Computed values

PBEsol predicts that rutile-phase TiO2 (epitaxial (001) film, -0.5% misfit strain, P42/mnm phase, ideal rutile frame with a ≤ b) (remark: the same calculation in PBEsol on the r2SCAN+rVV10 structure missed its lab check; its symmetry isn't settled) has an optical dielectric constant along the a axis of 7.40, an electronic dielectric constant ε_∞ along b of 7.40 and an ε_∞ along c of 8.82.
PBEsol gives perovskite-phase SrTiO3 with Na occupying 1 of the Sr sites and F occupying 1 of the O sites in 8 formula units (lowest-energy config. found, stress = 0, SG Cm, pseudocubic a ≤ b ≤ c) (remark: the same calculation in PBEsol on the r2SCAN+rVV10 structure missed its lab check) an optical dielectric constant along the a axis of 5.97, an electronic dielectric constant ε_∞ along b of 5.97 and an ε_∞ along c of 5.73.
PBEsol on r2SCAN+rVV10 geometries gives (Al, Nb) co-doped Ruddlesden-Popper Sr4Ti3O10 (1 Al and 1 Nb on Ti sites per 2 formula units) (lowest arrangement found, stress-free, space group Cmmm, the ideal Ruddlesden-Popper cell's axes a ≤ b) (remark: this method missed its lab check) an optical dielectric constant along the a axis of 5.30, an electronic dielectric constant ε_∞ along b of 5.30 and an ε_∞ along c of 5.06.
PBEsol on r2SCAN+rVV10 geometries predicts that rs-MgO (16-f.u. supercell, 2 Mg replaced with Ba) (one quasi-random cell, stress-free, space group Fmm2, pseudocubic axes a ≤ b ≤ c) (remark: this method missed its lab check; the rock-salt cell is partly reconstructed) has an optical dielectric constant along the a axis of 3.53, an electronic dielectric constant ε_∞ along b of 3.62 and an ε_∞ along c of 3.62.
PBEsol predicts that perovskite SrTiO3 with 1 In for Ti and 1 Nb for Ti in 4 formula units (lowest arrangement found, stress-free, space group P1, pseudocubic axes a ≤ b ≤ c) (remark: the same calculation in PBEsol on the r2SCAN+rVV10 structure missed its lab check) has an optical dielectric constant along the a axis of 5.23, an electronic dielectric constant ε_∞ along b of 5.24 and an ε_∞ along c of 5.29.
LDA predicts that Ruddlesden-Popper Ba2HfO4 ((001) film at 0% biaxial strain, space group I4/mmm, the ideal Ruddlesden-Popper cell's axes a ≤ b) (remark: the same calculation in PBEsol on the r2SCAN+rVV10 structure missed its lab check) has an optical dielectric constant along the a axis of 4.42, an electronic dielectric constant ε_∞ along b of 4.42 and an ε_∞ along c of 4.56.
LDA predicts that rutile-phase TiO2 ((110) film strained 50% of the way to the lattice of WO2, space group Imma, the ideal rutile cell's axes a ≤ b) (remark: the same calculation in PBEsol on the r2SCAN+rVV10 structure missed its lab check) has an optical dielectric constant along the a axis of 6.85, an electronic dielectric constant ε_∞ along b of 6.85 and an ε_∞ along c of 8.57.
PBEsol predicts that the 8-formula-unit anatase TiO2 cell containing 2 substitutional La_Ti and 2 interstitial Li_i (lowest-energy arrangement identified, zero stress, space group P-1, ideal anatase cell setting with a ≤ b) (remark: the same calculation in PBEsol on the r2SCAN+rVV10 structure missed its lab check; the anatase cell is partly reconstructed) has an optical dielectric constant along the a axis of 5.90, an electronic dielectric constant ε_∞ along b of 5.45 and an ε_∞ along c of 5.31.
PBEsol on r2SCAN+rVV10 geometries gives anatase-phase TiO2 in which germanium replaces 5 of the titanium atoms in 8 formula units (one SQS supercell relaxed to zero stress, P2 symmetry, parent anatase axes, a ≤ b) (remark: this method missed its lab check) an optical dielectric constant along the a axis of 4.91, an electronic dielectric constant ε_∞ along b of 4.91 and an ε_∞ along c of 4.99.
PBEsol gives rutile TiO2 ((001) film strained 50% of the way to the lattice of RhO2, space group P42/mnm, the ideal rutile cell's axes a ≤ b) (remark: the same calculation in PBEsol on the r2SCAN+rVV10 structure missed its lab check) an optical dielectric constant along the a axis of 7.50, an electronic dielectric constant ε_∞ along b of 7.50 and an ε_∞ along c of 8.76.
PBEsol predicts that Ruddlesden-Popper Ba3Zr2O7 ((001) film at 0% biaxial strain, space group Cmcm, the ideal Ruddlesden-Popper cell's axes a ≤ b) (remark: the same calculation in PBEsol on the r2SCAN+rVV10 structure missed its lab check; functionals give different space groups) has an optical dielectric constant along the a axis of 4.67, an electronic dielectric constant ε_∞ along b of 4.67 and an ε_∞ along c of 4.73.
LDA gives Al/Ta co-substituted rutile TiO2 (1 Al and 1 Ta per 8 f.u., each replacing one Ti) (lowest-energy configuration found, (110) film under -2% biaxial strain, space group Cm, ideal rutile axes with a ≤ b) (remark: the same calculation in PBEsol on the r2SCAN+rVV10 structure missed its lab check; for one orientation of the dopants) an optical dielectric constant along the a axis of 6.33, an electronic dielectric constant ε_∞ along b of 6.33 and an ε_∞ along c of 7.35.
LDA predicts that a (001) superlattice of anatase TiO2 and ZrO2 (1 and 1 cation planes in turn, stress-free, space group C2, the ideal anatase cell's axes a ≤ b) (remark: the same calculation in PBEsol on the r2SCAN+rVV10 structure missed its lab check) has an optical dielectric constant along the a axis of 5.51, an electronic dielectric constant ε_∞ along b of 5.51 and an ε_∞ along c of 5.06.
LDA predicts that anatase TiO2 with 2 Ca for Ti and 2 O vacancies in 8 formula units (lowest arrangement found, stress-free, space group P-1, the ideal anatase cell's axes a ≤ b) (remark: the same calculation in PBEsol on the r2SCAN+rVV10 structure missed its lab check; the anatase cell is probably only metastable; the anatase cell is partly reconstructed) has an optical dielectric constant along the a axis of 4.49, an electronic dielectric constant ε_∞ along b of 4.26 and an ε_∞ along c of 4.65.
LDA predicts that a periodic stack of TiO2 and SnO2 (100) layers sharing one rutile lattice (alternating 2 and 2 cation planes, zero stress, space group Pc, ideal rutile axes) (remark: the same calculation in PBEsol on the r2SCAN+rVV10 structure missed its lab check) has an optical dielectric constant along the a axis of 5.31, an electronic dielectric constant ε_∞ along b of 5.55 and an ε_∞ along c of 6.17.
PBEsol on r2SCAN+rVV10 geometries predicts that a periodic stack of TiO2 and GeO2 (100) layers sharing one rutile lattice (alternating blocks of 3 and 3 cation layers, unstressed cell, P2/m, crystallographic axes of ideal rutile) (remark: this method missed its lab check) has an optical dielectric constant along the a axis of 5.54, an electronic dielectric constant ε_∞ along b of 5.71 and an ε_∞ along c of 6.80.